In$_{2}$GaAlO$_{6}$ (space group P$\bar{6}$m2)
functional: MS2
remark: doubtful
directionally averaged hole effective mass (harmonic mean): 1.934 m_e

AgAu$_{3}$S$_{2}$ (space group C2/m)
functional: PBE+D3(BJ)
remark: doubtful: the gap is so narrow that the bands may be inverted
directionally averaged hole effective mass (harmonic mean): 1.303 m_e

zinc telluride (ZnTe)
functional: DFT-r2SCAN
directionally averaged hole effective mass (harmonic mean): 0.228 m_e
measured: hole mass 0.6 m_e (300 K)

CuCo$_{4}$AlSe$_{8}$ (space group F$\bar{4}$3m), uniaxially strained by -0.5% along [111]
functional: DFT-PBE
remark: doubtful: the gap is so narrow that the bands may be inverted
directionally averaged hole effective mass (harmonic mean): 0.747 m_e

Si8CGe7 (space group C2), +0.75% biaxial strain in the (001) plane
functional: DFT-PBEsol
remark: doubtful: the gap is so narrow that the bands may be inverted
directionally averaged hole effective mass (harmonic mean): 0.186 m_e

Al2NP (space group P-6m2)
functional: PBE+D3(BJ)
remark: doubtful
directionally averaged hole effective mass (harmonic mean): 1.210 m_e

Mg$_{2}$CdCaSe$_{4}$ (space group Cm), under biaxial strain of +1% in the (001) plane
functional: PBE+D3(BJ)
remark: doubtful
directionally averaged hole effective mass (harmonic mean): 0.811 m_e

AlB4N5 (space group R3m), +2% biaxial strain in the (10-10) plane, other dimensions held
functional: DFT-PBE
directionally averaged hole effective mass (harmonic mean): 0.969 m_e

HfZrTi2S8 (space group Cmm2)
functional: GFN1-xTB (tight binding)
remark: doubtful: the gap is so narrow that the bands may be inverted
directionally averaged hole effective mass (harmonic mean): 0.296 m_e

ScGe$_{2}$SbSe$_{5}$ (space group P3m1), under biaxial strain of -1.5% in the (0001) plane
functional: rev-vdW-DF2
directionally averaged hole effective mass (harmonic mean): 0.823 m_e
total energy per atom referenced to zero strain: 3.706 meV per atom
⟨σ$_{∥}$⟩ (tension positive): -1.625 GPa

Ba$_{3}$MgSn$_{4}$O$_{12}$ (space group Pmm2)
functional: DFT-PBE
remark: doubtful
directionally averaged hole effective mass (harmonic mean): 2.244 m_e

MgSn$_{3}$O$_{4}$ (space group P4mm)
functional: r2SCAN+rVV10
remark: doubtful
directionally averaged hole effective mass (harmonic mean): 0.925 m_e

Ti$_{2}$Si$_{3}$C$_{5}$ (space group R3m)
functional: DFT-PBE
directionally averaged hole effective mass (harmonic mean): 0.568 m_e
arithmetic mean of the Voigt and Reuss shear moduli: 84.87 GPa
E$_{Hill}$: 220.9 GPa
second-order elastic constant C$_{11}$: 360.1 GPa
second-order elastic constant C$_{12}$: 103.4 GPa

CdHgPCl (space group Pmm2), under biaxial strain of +2.4% in the (010) plane
functional: PBEsol+D3
remark: doubtful
directionally averaged hole effective mass (harmonic mean): 0.497 m_e

MgZn$_{4}$O$_{5}$ (space group Cm)
functional: DFT (LDA)
directionally averaged hole effective mass (harmonic mean): 0.542 m_e

Cu2WS4, sheet, +1% uniaxial strain in its plane, at right angles to a shortest lattice vector
functional: DFT-PBEsol
directionally averaged hole effective mass (harmonic mean): 0.550 m_e
total energy per atom referenced to zero strain: 0.652 meV per atom
2D uniaxial stress σ (positive in tension): 0.576 N/m